DFT results

Within r2SCAN meta-GGA, an O atom (bonded to 3 In; 2.71 Å from the defect) at an O vacancy holding two H (charge 0; as two H on metals; the missing O was bonded to 1 In and 2 Ga; nearest metals Ga at 1.9 Å, Ga at 2.0 Å, In at 2.3 Å, In at 3.2 Å and Ga at 3.2 Å) in amorphous In-Ga oxide (In:Ga = 3:1) (remark: not checked against measurements; a learned potential made the glass; with the core hole its sign may differ) is found to have an O 1s BE shift (initial state only) vs. mean O BE of the defect-free film of -0.47 eV and an initial-state O 1s core-level binding energy shift relative to the same atom in the defect-free structure of 0.01 eV.

An O atom (bonded to 1 In, 1 Ga and 1 Zn; 3.84 Å from the defect) at interstitial H (charge +1; as a hydroxyl; nearest metals Zn at 2.3 Å, Zn at 2.3 Å, Zn at 2.6 Å, Zn at 2.6 Å and In at 2.8 Å) in InGaZnO4 in the amorphous state was studied in r2SCAN meta-GGA (remark: not checked against measurements; a learned potential made the glass; without the cell's charged background, about 0.2 eV higher per unit of positive charge; with the core hole its sign may differ), where its O 1s BE shift (initial state only) vs. mean O BE of the defect-free film equals -0.47 eV and its initial-state O 1s core-level binding energy shift relative to the same atom in the defect-free structure equals 0.02 eV.